Calculated properties

PBEsol on r2SCAN geometries run on TiAlN2 [I41/amd, tetragonal], vacancy-mediated migration of cadmium, ordered alloy, substitutional on the N site, paired with a N vacancy (remark: not checked against measurements; activation energies built on it missed their lab check) finished: migration barrier (within the (001) plane) = 3.36 eV, upper bound on the migration barrier (in all three dimensions) = 3.58 eV
PBEsol ΔSCF on r2SCAN+rVV10 geometries run on bare zinc-blende ZnS(110), O atom (bonded to H and C, and to Zn of the surface; donating an H bond to S) of intact adsorbed MeOH, coverage 0.82 × 10¹⁴ cm⁻² (remark: its lab check passed, but had no case like this) finished: core-level O 1s binding energy (from the vacuum level of the adsorbate-free surface, calibrated to one measured line) = 538.82 eV
HSE06 on r2SCAN geometries run on amorphous InGaZnO4 (cooled at 3 K/ps), O vacancy holding one H (charge 0; as H on metal; the missing O was bonded to 1 In and 2 Ga; nearest metals Ga at 1.8 Å, Ga at 2.2 Å, In at 2.4 Å, In at 3.2 Å and In at 3.7 Å) (remark: not checked against measurements; a learned potential made the glass; it may ionize in a larger cell; this form is never the stable one in HSE06) finished: standard deviation of the whole ESR pattern from In, Ga and H hyperfine splittings = 168.7 mT, standard deviation of the whole ESR pattern from In, Ga and H hyperfine splittings (without the nucleus that adds most) = 27.3 mT, participation ratio of the spin (as a share of a cell of about 170 atoms) = 0.022
r2SCAN+rVV10 run on ferroelectric t-PbZr0.5Ti0.5O3(001) (P4mm) between (001)-oriented palladium plates with no voltage across them, 16 cation planes thick, ending in (Zr,Ti)O2 below and PbO above, ordered alloy, fcc Pd strained to fit the film, single domain (remark: not checked against measurements; sensitive to the k-mesh; sensitive to spin; an interface reacted; such voltages were far off in lab checks, mostly with the wrong sign) finished: built-in voltage (top electron barrier minus bottom, at zero displacement field) = 0.73 V
DFT-r2SCAN run on bixbyite In2O3 [Ia-3, cubic], W_In–O_i pair, charge +1, C1 symmetry, local vibrational mode: the 5th highest of 5, mostly of atoms other than the defect's O (remark: its lab check passed, but had no case like this; may lie within the host's longitudinal optical band) finished: harmonic wavenumber = 655 cm-1, harmonic wavenumber (¹⁸O in place of ¹⁶O at the defect's O) = 651 cm-1
r2SCAN on r2SCAN+rVV10 geometries run on CoSi2(111) (bare, Si-Co-Si termination), I atom (bonded to Si) of intact adsorbed SiI4, coverage 0.91 × 10¹⁴ cm⁻² (remark: at best metastable, as a reacted form is lower) finished: Bader charge of I (ground state) = -0.43 e
DFT-r2SCAN run on amorphous GaZnO_x (Ga/Zn = 2/1), O atom (bonded to 2 Ga and 1 Zn; 2.78 Å from the defect) at an O vacancy holding one H (charge +1; as H on metal; the missing O was bonded to 2 Ga and 1 Zn; nearest metals Ga at 1.7 Å, Zn at 2.0 Å, Ga at 2.5 Å, Zn at 2.9 Å and Ga at 3.1 Å) (remark: not checked against measurements; a learned potential made the glass; includes a lasting rearrangement of the glass; without the cell's charged background, about 0.2 eV higher per unit of positive charge; with the core hole its sign may differ) finished: initial-state O 1s binding-energy shift (relative to its element's mean in the defect-free film) = -0.10 eV, initial-state O 1s binding-energy shift (relative to the same atom without the defect) = 0.00 eV
DFT-r2SCAN run on In-Ga-Zn oxide (amorphous, 2:3:1 metal atomic ratio), In atom (bonded to 5 O; 3.95 Å from the defect) at an O vacancy holding one H (charge +1; as H on metal; the missing O was bonded to 2 In and 1 Ga; nearest metals Ga at 1.9 Å, In at 1.9 Å, In at 2.5 Å, Ga at 2.9 Å and Zn at 3.0 Å) (remark: such values missed their lab check, which had only other elements; a learned potential made the glass) finished: quadrupole coupling C_Q of ¹¹⁵In = 336 MHz, field-gradient asymmetry η = 0.60
r2SCAN+rVV10 run on otherwise H-covered Si(110), band of the antisymmetric deformation of GeH3 bonded to Ge (2 modes per cell) at the reacting site after the step GeH4(g) → GeH3* + H* (at two bonded surface atoms (bare Ge and bare Ge)), 1.3 nm² cell (remark: not checked against measurements; the product may have lower forms) finished: infrared intensity (per cell, field normal to the surface) = 2.7 km/mol
DFT-HSE06 run on an As dangling bond (backed by two Ga) near the interface of Al2O3 on As-terminated GaAs(001), 0.7 Å into the GaAs from interface 1, the upper As-terminated (001) face of GaAs against Al2O3, total charge 0, reaction: among the atoms of As• + NH3, a step that breaks As-As, Al-N and N-H and forms As-N, As-H and Al-N (remark: one path at one site in one model; the dangling bond's spin starts on another atom; not checked against measurements) finished: energy of the initial state relative to the neutral dangling bond alone and NH3 in the gas = -0.31 eV, energy of the final state relative to the neutral dangling bond alone and NH3 in the gas = 0.45 eV
PBEsol on HSE06 geometries run on Al2SiO5 layer on the (0001) surface of GaN, Ga dangling bond (backed by three N) with added Cl (charge +2; at the interface at the Ga face (0001) of GaN; nearest its centre are Cl at 1.2 Å, Ga at 1.2 Å and O at 2.1 Å) in a stack (remark: atoms' shifts narrowly missed their lab check; one small model of the interface; includes a wider rearrangement of the stack; atoms move off their sites) finished: initial-state Ga 2p binding-energy shift caused by the defect (one atom 3.3 Å from the defect's centre) = 0.42 eV, initial-state O 1s binding-energy shift caused by the defect (one atom 3.3 Å from the defect's centre) = 0.64 eV, initial-state Al 2p binding-energy shift caused by the defect (one atom 3.4 Å from the defect's centre) = 0.44 eV, initial-state O 1s binding-energy shift caused by the defect (one atom 3.7 Å from the defect's centre) = 0.74 eV, initial-state O 1s binding-energy shift caused by the defect (one atom 3.8 Å from the defect's centre) = 1.56 eV, initial-state Al 2p binding-energy shift caused by the defect (one atom 3.9 Å from the defect's centre) = 1.51 eV
r2SCAN molecular dynamics run on pristine MgO(100), one impact of a neutral 50 eV Ar atom, incident along the normal, on a line that passes 1.09 Å from O at the top and 1.11 Å from Mg at the top, slab at 0 K (remark: not checked against measurements; one trajectory, not a mean) finished: number of the slab's bonds left broken = 0.00
DFT-r2SCAN run on Se solute atom at a CSL interface of Cu(111) and Ru(0001), areal solute density 1/0.72 nm⁻², commensurate 13:12 surface cells, θ = 16.1°, ε(Ru) = -2.7%, -2.7% (remark: this method missed its lab check; an idealized interface, with no sites tried inside the Ru; the conductor would break within itself first) finished: Rice-Wang change in the work of separation per solute atom (negative if embrittling) (solute on the Cu fracture surface) = -1.92 eV, change in the work of separation per area (solute on the Cu fracture surface) = -0.43 J/m²
HSE06 on r2SCAN geometries run on In-Ga-Zn oxide (amorphous, 3:2:1 metal atomic ratio), In atom (with a share of the trapped electrons; neighbours O at 2.15, 2.17, 2.29 and 2.44 Å; nearest metal Zn at 2.75 Å; 3.81 Å from the defect) at interstitial H (charge -1; as a hydroxyl; nearest metals Zn at 2.4 Å, Ga at 2.4 Å, Ga at 2.5 Å, Ga at 2.7 Å and In at 2.9 Å) (remark: such values missed their lab check, which had only other elements; a learned potential made the glass; metals trap two of the electrons, and in HSE06 such forms are almost never as stable as charge +1; includes a lasting rearrangement of the glass) finished: quadrupole coupling C_Q of ¹¹⁵In = -252 MHz, field-gradient asymmetry η = 0.12
DFT-HSE06 run on hexagonal GaN, Fe_Ga–Li_i pair, charge 0, spin 2, about Cs symmetry, nucleus: Ga with 4 N at 1.92 to 2.00 Å and 1 Li at 2.36 Å, 3.39 Å from the atom with the most spin, mean of 2 alike (remark: the isotropic part lacks core polarization) finished: principal ⁶⁹Ga hyperfine value (smallest in size) = 4.54 MHz, principal ⁶⁹Ga hyperfine value (middle in size) = 5.28 MHz, principal ⁶⁹Ga hyperfine value (largest in size) = 6.54 MHz
RPBE run on Mg diffusion along the Σ5 (001) twist grain boundary in fcc Al (remark: the same calculation in r2SCAN missed its lab check) finished: migration barrier of the pair of substitutional Mg and a vacancy on Al sites (along [310]) = 0.47 eV, migration barrier of the pair of substitutional Mg and a vacancy on Al sites (along [-130]) = 0.50 eV, migration barrier of the Mg interstitial or interstitialcy (along [310]) = 0.68 eV, migration barrier of the Mg interstitial or interstitialcy (along [-130]) = 0.68 eV
r2SCAN+rVV10//rev-vdW-DF2 run on cleavage of one I atom from adsorbed SiClI to form SiCl* and I* on the Sc/Si termination of ScSi(010) (axes chosen so that c < a < b) (remark: not checked against measurements; a bond is so stretched that an adsorbate may be little more than its pieces) finished: reaction energy (each species adsorbed separately) = -1.61 eV
G0W0@r2SCAN + r2SCAN relaxation energies run on luzonite Ga3AlAs4, Mo_Ga center, chemically ordered alloy (remark: less sure for a partly filled d or f shell; not converged with the cell's size; not checked against measurements) finished: transition level above valence band (0/-1) = 1.54 eV
rev-vdW-DF2 run on bare Au(111), band of the antisymmetric N-C stretch of CH3 bonded to N (mixed with the rock of CH3 bonded to N; one mode per cell) at the reacting site after the step SiMe3(NMe2) → SiMe3* + NMe2*, 1.2 nm² cell (remark: not checked against measurements; the real surface's full reconstruction is left out; the product may have lower forms) finished: infrared intensity (per cell, field normal to the surface) = 0.0 km/mol
r2SCAN+rVV10 run on p(2×2)-O on Ru(0001) at a quarter monolayer in hcp hollows, gain peak (mostly the umbrella of CH3 bonded to Ru) in the infrared difference spectrum (after less before, reacting groups only, field normal to the surface, 20 cm-1 line width) of the step InMe3 → InMe2* + Me*, cell area 1.0 nm² (remark: not checked against measurements; the product may have lower forms) finished: infrared intensity gained (per cell, as that of one line of the same height) = 1.7 km/mol
rev-vdW-DF2 on r2SCAN+rVV10 geometries run on one Cs atom on free-standing monolayer 1H-MoS2 with three empty S columns about one ring (remark: not checked against measurements) finished: barrier to pass through the sheet from where it lands = 6.13 eV
r2SCAN with semicore states run on amorphous In-Ga-Zn oxide (In:Ga:Zn = 10:1:1), In atom (bonded to 5 O at 2.05 to 2.27 Å), defect-free, quenched sample 5 (remark: such values missed their lab check, which had only other elements; a learned potential made the glass) finished: quadrupole coupling C_Q of ¹¹⁵In = -184 MHz
r2SCAN on rescaled PBEsol geometries run on Ni [Fm-3m, cubic], isolated 2.2 nm thick (111) slab, 11-atomic-layer film with current flowing along [1-21] at 300 K (remark: not checked against measurements) finished: ballistic conductance per width (Fermi level shifted by -0.2 eV) = 38.6 G₀/nm, ballistic conductance per width (Fermi level shifted by -0.1 eV) = 39.5 G₀/nm, ballistic conductance per width (Fermi level shifted by +0.1 eV) = 42.0 G₀/nm, ballistic conductance per width (Fermi level shifted by +0.2 eV) = 41.7 G₀/nm
RPBE//r2SCAN+rVV10 run on β-ZrF4(-111) surface, ligand transfer F* + Al(CH3)3 → CH3* + AlF(CH3)2, which hands CH3 to a top Zr atom (originally bonded to 6 F), 1.80 nm² surface cell (remark: r2SCAN+rVV10 missed its lab check on barriers; a higher saddle may lie on the way; a lower path may exist; a more strongly bound state lies off this path) finished: overall barrier (largest rise from any state to a later one, desorption included) = 0.75 eV
binary-encounter-Bethe (BEB) theory on G0W0 levels//ωB97X-D3(BJ) run on gaseous TeBr3, name: tellurium tribromide (remark: not checked against measurements) finished: total electron-impact ionization cross section at 10 eV = 0.157 Å², total electron-impact ionization cross section at 12 eV = 1.51 Å², total electron-impact ionization cross section at 15 eV = 4.86 Å², total electron-impact ionization cross section at 20 eV = 9.61 Å², total electron-impact ionization cross section at 30 eV = 15.1 Å², total electron-impact ionization cross section at 50 eV = 18.3 Å²
DFT-r2SCAN run on amorphous InGaO_x (In/Ga = 1/5), O atom (bonded to 3 Ga; 1.62 Å from the defect) at an O vacancy holding two H (charge +2; as one H on metal and a hydroxyl; the missing O was bonded to 1 In and 2 Ga; nearest metals Ga at 1.8 Å, Ga at 1.9 Å, In at 2.5 Å, Ga at 3.2 Å and Ga at 3.6 Å) (remark: such values missed their lab check; a learned potential made the glass) finished: quadrupole coupling C_Q of ¹⁷O = 2.71 MHz, field-gradient asymmetry η = 0.32
HISS run on O vacancy with extra NH, near the a-HfO2/a-InGa3Zn2O8 interface, z = 0.2 Å into amorphous HfO2, with z = 0 at interface 1 (remark: one site in one model; shallow levels aren't counted; the passivant doesn't stay bonded at the defect; includes a wider rearrangement of the stack; a more oxidized form may be more stable) finished: stable charge with the Fermi level at the VBM of amorphous InGa3Zn2O8 = 6 e
TASK on r2SCAN geometries run on 3C polytype of SiC (F-43m) in which thallium substitutes for 1.56% of the carbon atoms (7.6×10²⁰ dopants per cm³), periodic dopants in the neutral charge state, lattice vectors of the r2SCAN-relaxed undoped host, spin-orbit effects omitted (remark: not checked against measurements) finished: shift on doping of the lowest level into which the valence band edge splits (majority spin) = -0.121 eV, spectral weight of the lowest level into which the valence band edge splits (majority spin) = 88 %, shift on doping of the second-lowest level into which the valence band edge splits (majority spin) = 1.747 eV, spectral weight of the second-lowest level into which the valence band edge splits (majority spin) = 8 %
PBEsol ΔSCF on r2SCAN+rVV10 geometries run on clean (11-20) surface of the 4H polytype of SiC, C atom (bonded to 2 C and N, and to C of the surface) of intact adsorbed aniline, coverage 0.93 × 10¹⁴ cm⁻² (remark: not checked against measurements) finished: core-level C 1s binding-energy shift (relative to C bonded to N and 2 C in gaseous aniline) = 0.69 eV
r2SCAN+rVV10 run on (Al_Mg)_2(Li_Mg)_2 in rock-salt MgO, 16-f.u. cell, lowest-energy arrangement identified, zero stress, space group P4/mmm (remark: not checked against measurements) finished: largest displacement of O from its ideal site = 0.17 Å
r2SCAN on HSE06 geometries run on beta-Si3N4, Hf_Si–O_N pair, charge 0, spin 1/2, on the N site with 3 Si at a mean 1.73 Å, about Cs symmetry, nucleus: Hf with 4 N at 1.99 to 2.61 Å and 1 O at 2.08 Å, part of the defect and with the most spin (remark: hardly checked against measurements for such a metal; this charge is never the stable one; the orbital term is left out, and may be large; the isotropic part lacks core polarization) finished: isotropic ¹⁷⁷Hf hyperfine coupling a = 6.03 MHz, axial ¹⁷⁷Hf hyperfine coupling b (A∥ = a + 2b) = 10.8 MHz
DFT-r2SCAN run on amorphous In-Ga-Zn oxide (In:Ga:Zn = 2:1:3), In atom (bonded to 6 O; 2.31 Å from the defect) at an O vacancy with one H 3.7 Å away (charge +1; as H on metal; the missing O was bonded to 3 In and 2 Zn; the metals nearest to the vacant site are Zn at 2.2 Å, In at 2.2 Å, In at 2.3 Å, In at 2.5 Å and Zn at 2.5 Å) (remark: not checked against measurements; a learned potential made the glass; without the cell's charged background, about 0.2 eV higher per unit of positive charge; with the core hole its sign may differ) finished: initial-state In 1s binding-energy shift (relative to its element's mean in the defect-free film) = -0.07 eV, initial-state In 1s binding-energy shift (relative to the same atom without the defect) = 0.10 eV